Q: What does LDA on rescaled PBEsol geometries give for the Co (01-16) surface in P63/mmc, #194 (stepped surface with (0001) terraces, unreconstructed) (remark: not checked against measurements)?
A: The work function is 5.0 eV.
Measurements on Co (phase not stated) find a work function of 5 eV (clean surface in vacuum).

Task: estimate the r2SCAN+rVV10 result for an N atom (in C6H20InN3; bonded to H, 2 C and In; donating an H bond to O; one of 2 alike) of reacted In(NMe2)3 (turned into C6H20InN3 (with H2 from the slab, on O)) on OH-terminated α-cristobalite SiO2(101) bearing 4.9 single Si–OH groups per square nanometer (0.61 nm⁻² coverage) (remark: other products may be lower).
Answer: bond length N-H 1.02 Å, bond length N-C 1.47 Å, bond length N-In 2.29 Å, hydrogen-bond length from H to its acceptor (donated to O) 2.12 Å and height above the adsorbate-free surface's top heavy atom 1.5 Å